Compound & Case & Method & Remark & Result \\
\hline
Cu(111) (clean surface) & reaction HfCp2Me2 → Hf(C5H5)2Me* + Me* (HfCp2Me2 = bis(cyclopentadienyl)dimethylhafnium) at a full inhibitor layer of 3-hexyne (bound by hexyne → C6H9* + ½ H2; 2.7 per nm²), 1.48 nm² surface unit cell & rev-vdW-DF2//r2SCAN+rVV10 & not checked against measurements; from a constrained structure, not a true saddle; the inhibitors move aside, over an unknown barrier & apparent activation energy relative to the separated reactants 1.15 eV; E_a from the adsorbed state 1.65 eV; increase in TS energy caused by the inhibitor, relative to the uninhibited surface, each at its best site 1.13 eV \\
a-SiO₂ with a surface OH coverage of 4.1 per nm² & reaction O-H* + Mo(MeCp)(CO)2(NO) → O-Mo(CO)2(NO)* + MeCpH (Mo(MeCp)(CO)2(NO) = dicarbonyl(methylcyclopentadienyl)(nitrosyl)molybdenum) at a full inhibitor layer of acetic acid (bound by AcOH + OH* → C2H3O2* + H2O; 3.4 per nm²), less one molecule per cell,, 1.45 nm² surface unit cell & ωB97M-V//r2SCAN+rVV10 & not checked against measurements; a higher saddle may lie on the way; an unconfirmed saddle; one patch of a glass that a learned potential made; the slab has a lower form & apparent activation energy relative to the separated reactants 1.08 eV; E_a from the adsorbed state 1.94 eV; increase in TS energy caused by the inhibitor, relative to the uninhibited surface, each at its best site 0.34 eV \\
Ru(0001) (clean surface) & reaction Ru(tmm)(CO)3 → C7H5O3Ru* + H* (by C-H scission; Ru(tmm)(CO)3 = tricarbonyl(trimethylenemethane)ruthenium) at a full inhibitor layer of diethyl sulfide (bound by Et2S → C2H5S* + C2H5*; 2.5 per nm²), 1.57 nm² surface unit cell & rev-vdW-DF2//r2SCAN+rVV10 & not checked against measurements; from a constrained structure, not a true saddle; the inhibitors move aside, over an unknown barrier; the top may be a constrained point on the way into the layer & apparent activation energy relative to the separated reactants 0.69 eV; increase in TS energy caused by the inhibitor, relative to the uninhibited surface, each at its best site 3.72 eV \\
a-HfO₂ with a surface OH coverage of 6.7 per nm² & reaction HfCl4 → HfCl3* + Cl* at a full inhibitor layer of butanoic acid (bound by nPrCOOH + OH* → C4H7O2* + H2O; 5.0 per nm²), 1.19 nm² surface unit cell & rev-vdW-DF2//r2SCAN+rVV10 & not checked against measurements; one patch of a glass that a learned potential made; the inhibitors move aside, over an unknown barrier; the top may be a constrained point on the way into the layer; the top of the way in, as none of the reaction's own was located & apparent activation energy relative to the separated reactants 1.20 eV; increase in TS energy caused by the inhibitor, relative to the uninhibited surface, each at its best site 2.96 eV \\
TiN (100), bare & reaction RuO4 → RuO3* + O* at a full inhibitor layer of acetic acid (bound by AcOH → C2H3O2* + ½ H2; 5.6 per nm²), less one molecule per cell,, 1.78 nm² surface unit cell & r2SCAN+rVV10 & not checked against measurements; an unconfirmed saddle; its electronic state is in doubt & apparent activation energy relative to the separated reactants -4.47 eV; E_a from the adsorbed state 0.77 eV; increase in TS energy caused by the inhibitor, relative to the uninhibited surface, each at its best site 2.52 eV \\
W(110) (clean surface) & reaction Hf(NMe2)4 → C8H23HfN4* + H* (by C-H scission; Hf(NMe2)4 = tetrakis(dimethylamido)hafnium) at a full inhibitor layer of benzenethiol (bound by PhSH → C6H5S* + ½ H2; 2.0 per nm²), less one molecule per cell,, 1.48 nm² surface unit cell & optB88-vdW//r2SCAN+rVV10 & not checked against measurements & apparent activation energy relative to the separated reactants -1.37 eV; E_a from the adsorbed state 0.58 eV; increase in TS energy caused by the inhibitor, relative to the uninhibited surface, each at its best site 1.55 eV; E(adsorbed products) − E(separated reactants) -2.06 eV \\
a-Al₂O₃ with a surface OH coverage of 7.2 per nm² & reaction Mo(CO)6 → Mo(CO)5* + CO at a full inhibitor layer of trimethoxy(phenyl)silane (bound by SiPh(OMe)3 + H* → SiC8H11O2* + CH4O; 1.8 per nm²), less one molecule per cell,, 1.11 nm² surface unit cell & rev-vdW-DF2//r2SCAN+rVV10 & not checked against measurements; one patch of a glass that a learned potential made; the slab has a lower form & apparent activation energy relative to the separated reactants 0.56 eV; E_a from the adsorbed state 1.21 eV; E(adsorbed products) − E(separated reactants) 0.08 eV; energy of the separated products relative to the separated reactants 0.10 eV \\